[r2SCAN+rVV10] hafnium ditelluride [P6_3mc]: D(E) averaged from about 0.2 eV below to about 0.2 eV above EF = 0.189 states/eV per atom
[HSE06+D3(BJ)] C5H4N2O2 [P2_1/m], under 3 GPa: calculated E_gap = 4.23 eV
[GW (G₀W₀@r2SCAN)] As2S2Se [R3m]: calculated smallest direct gap = 0.933 eV
[GGA-PBEsol] NiZr4N5 [I4/m]: average volume per atom = 11.4 Å³/atom